First-principles data

With r2SCAN+rVV10, we obtain for the reaction Si-O + NH3 → Si-NH2 + H-O of one molecule with one Si-O bond in Hf2Si2O5N2 with an amorphous structure (at one 1.61 Å bond picked for a low product, with the attacked Si bonded to 3 O and 1 N, and the leaving O to 1 Si and 1 Hf at an angle of 97° to the bond, at the transition state) (remark: a learned potential made the glass; the highest of 2 saddles) an imaginary normal-mode frequency with the remainder of the glass matrix immobilized of 1018 1/cm, an interatomic distance from the attacked Si center to the leaving-group O of 1.87 Å, a distance between the attacked Si and the N of the molecule of 1.85 Å, a separation between the incoming molecule's N and the transferred H of 1.29 Å and a d(O_leaving–H_transferred) of 1.18 Å.

With PBEsol on HSE06 geometries, we obtain for a Cl–Sc defect pair (Cl_{C}–Sc_{Si}) in 4H-silicon carbide (P6_3mc) (4H polytype, charge +1, spin 1/2, on the quasi-cubic site of C and the quasi-cubic site of Si, about Cs symmetry, nucleus: Sc with 4 C at 2.06 to 2.36 Å and 1 Cl at 2.49 Å, part of the defect, 4.11 Å from the atom with the most spin) (remark: not checked against measurements) a scandium-45 quadrupole coupling constant (QCC) of -43.5 MHz.

Calculations on an O atom (bonded to 3 Ga at 1.85 to 1.89 Å) in In-Ga-Zn oxide (amorphous, 1:3:2 metal atomic ratio) (defect-free, quenched sample 6) with r²SCAN (remark: such values missed their lab check; a learned potential made the glass) yield a nuclear quadrupole coupling constant C_Q of ¹⁷O of 6.02 MHz and an electric-field-gradient (EFG) asymmetry η of 0.10.

Calculations on a Zn atom (bonded to 4 O; 3.83 Å from the defect) at an O vacancy (charge +2; the missing O was bonded to 2 In and 2 Zn; nearest metals Zn at 2.0 Å, In at 2.4 Å, Zn at 2.6 Å, In at 2.9 Å and Zn at 3.3 Å) in a-InZnO (In:Zn = 1:5) with HSE06 on r2SCAN geometries (remark: such values missed their lab check; a learned potential made the glass) yield a ⁶⁷Zn quadrupolar coupling constant C_Q of 20.9 MHz.

Calculations on a free-standing 1.28 nm thick (0001) film of WC (P-6m2) (9 atomic layers, both faces W-terminated, with 6.8 Cl atoms/nm² adsorbed in an ordered layer on the top face, 300 K, current along [11-20]) with r²SCAN (remark: not checked against measurements; the adsorbed atoms are so close that they probably repel and overlap) yield a ballistic-limit G/W (chemical potential shift Δμ = -0.2 eV) of 5.36 G₀/nm, a ballistic-limit G/W (chemical potential shift Δμ = -0.1 eV) of 5.28 G₀/nm, a ballistic-limit G/W (chemical potential shift Δμ = +0.1 eV) of 5.39 G₀/nm and a ballistic-limit G/W (chemical potential shift Δμ = +0.2 eV) of 5.62 G₀/nm.

Calculations on an O atom (bonded to 1 In and 3 Ga; to 1 In and 2 Ga without the defect; 3.71 Å from the defect) at an O vacancy holding one H (charge -1; as H on metal; the missing O was bonded to 3 In and 1 Ga; nearest metals Ga at 1.9 Å, In at 2.4 Å, In at 2.6 Å, In at 2.7 Å and In at 3.1 Å) in a-InGaO (In:Ga = 1:1) with r²SCAN (remark: such values missed their lab check; a learned potential made the glass; it may ionize in a larger cell; metals trap two of the electrons, and in HSE06 such forms are almost never as stable as charge +1; includes a lasting rearrangement of the glass) yield a nuclear quadrupole coupling constant C_Q of ¹⁷O of 5.18 MHz and an electric-field-gradient (EFG) asymmetry η of 0.14.

With PBEsol, we obtain for SnS-type Janus monolayer PbSnS2 having Sn–S atoms on the top face and Pb–S atoms on the bottom face (in a form with the polar displacement along the diagonal, on its own relaxed lattice) (remark: not checked against measurements) a relative energy (polar phase set to zero) of 0.63 meV per 4-atom cell.

Calculations on an Ag–Si defect pair (Ag_{Zn}–Si_{Zn}) in wurtzite zinc oxide (charge +2, spin 1/2, about C1 symmetry, nucleus: Zn with 4 O at 1.96 to 1.98 Å, 3.1 Å from the atom with the most spin) with HSE06 (remark: the sign means little, as η is near 1) yield a quadrupole coupling constant of ⁶⁷Zn of -5.48 MHz and an EFG asymmetry (V_xx − V_yy)/V_zz of 0.99.

With rev-vdW-DF2, we obtain for the dissociation of adsorbed RhCl(PF3)2 into adsorbed Rh(PF3)2 and Cl on CO-precovered Rh(211) (7.3 CO per nm²) (1.78 nm² cell) (remark: this method missed its lab check on clean surfaces' barriers) a transition-state energy referenced to the vapour-phase reactant of -3.00 eV.

Calculations on Zr on Hf's site next to a vacancy of O in monoclinic HfO2 (P21/c) (charge -1, spin 1/2, on the O site with 4 Hf at a mean 2.20 Å, about C1 symmetry, nucleus: Hf with 6 O at 2.08 to 2.21 Å, 3.27 Å from the atom with the most spin) with PBEsol on HSE06 geometries (remark: hardly checked against measurements for such a metal; the orbital term is left out, and may be large; the isotropic part lacks core polarization) yield an isotropic hyperfine coupling constant of ¹⁷⁷Hf of -10.5 MHz and a ¹⁷⁷Hf anisotropic hyperfine parameter b (A∥ = a + 2b) of 5.65 MHz.

Calculations on a B–O defect pair (B_{Si}–O_{N}) in beta-silicon nitride (P6_3/m) (on the N site with 3 Si neighbours at a mean 1.74 Å, net spin 1 μB at charge -1 and 0 μB at charge -2, in a metastable form at charge -1) with HISS + one-dimensional multiphonon theory with HSE06 coupling (remark: one charge is never the lowest (negative U); the pair isn't bound at some charges; from an extrapolated curve; other routes probably dominate; such values missed their lab check badly, and real capture can be far faster) yield a σ_p(T = 300 K) for direct multiphonon capture of a hole at a defect of charge -2 of 2.1e-22 cm².

Calculations on In on Ti's site in Ti2N (P42/mnm) with optB86b-vdW on r2SCAN geometries (remark: not checked against measurements) yield a defect formation energy of dissolved In, chemical potentials fixed by bulk In and bulk Ti of 3.93 eV.

Calculations on vacancy-mediated Ni diffusion in platinum dialuminide (PtAl2) (Fm-3m) (on Al's site, paired with a vacancy of Al) with r²SCAN yield a net Bader charge of the Ni atom in the transition state of -0.34 e, a magnetic moment of Ni at the transition state of 0 μ_B, a saddle-point relaxation volume of -6.3 Å³, a minimum Ni-Al distance at the transition state of 2.49 Å and a minimum Ni-Pt distance at the transition state of 2.50 Å.

Calculations on an O atom (bonded to 3 In; 3.71 Å from the defect) at interstitial H (charge -1; as a hydroxyl; nearest metals Zn at 2.4 Å, Zn at 2.7 Å, In at 2.7 Å, In at 2.9 Å and In at 2.9 Å) in In-Ga-Zn oxide (amorphous, 3:1:1 metal atomic ratio) with HSE06 on r2SCAN geometries (remark: such values missed their lab check; a learned potential made the glass; metals trap two of the electrons, and in HSE06 such forms are almost never as stable as charge +1; includes a lasting rearrangement of the glass) yield a nuclear quadrupole coupling constant C_Q of ¹⁷O of 6.52 MHz.

Calculations on an O atom (neighbours Zn at 1.96 Å (which has 4 O), Zn at 2.02 Å (4 O), In at 2.15 Å (5 O), In at 2.20 Å (5 O)) in amorphous In-Ga-Zn oxide (In:Ga:Zn = 2:3:1) (defect-free, quenched sample 1, 1 eV broadening, energy scale calibrated to ZnO's measured peak) with LAK with a full core hole on r2SCAN geometries (remark: not checked against measurements; a learned potential made the glass) yield an O K-edge XAS peak cross-section (1st of 3 peaks) of 0.88 Mb, a σ_abs at O K-edge peak 2 of 3 of 0.98 Mb and an O K-edge absorption cross section at the 3rd of 3 peaks of 0.49 Mb.

Calculations on a C–Mg defect pair (C_{O}–Mg_{Hf}) in ordered Hf0.5Zr0.5O2 (Pc) (polar orthorhombic phase, Hf and Zr in alternate (001) planes, charge -1, at a 3-fold site of O, C1 symmetry) with RPBE at r2SCAN's lattice yield a d(C–O) at the defect of 1.409 Å.